Calculated properties

crystal & system & functional & remark & ΔBE(N 1s) vs. the interior average of defect-free GaN [eV] \\
\hline
Si3N4 on the polar faces of GaN & N atom (bonded to 4 Si at 1.78 to 1.96 Å; 2.1 Å from the defect's centre; 4.1 Å into the amorphous Si3N4 from the interface at the N face (000-1) of GaN) at an N vacancy (charge +3; 4.0 Å into the amorphous Si3N4 from the interface at the N face (000-1) of GaN) in a stack & HSE06 ΔSCF & atoms' shifts narrowly missed their lab check; one small model of the interface; includes this model's interface dipole & 2.57 \\